DFT results

At the r²SCAN level, an O atom (bonded to 2 Ga and 2 Zn; 2.99 Å from the defect) at interstitial H (charge -1; as a hydroxyl; nearest metals Ga at 2.5 Å, Ga at 2.6 Å, Ga at 2.9 Å, Ga at 3.0 Å and Zn at 3.2 Å) in amorphous phase of In-Ga-Zn-O with 1:2:1 cation stoichiometry (remark: such values missed their lab check; a learned potential made the glass; metals trap two of the electrons, and in HSE06 such forms are almost never as stable as charge +1) shows a ¹⁷O QCC (C_Q) of 3.11 MHz and an asymmetry ηQ of the quadrupole coupling tensor of 0.52.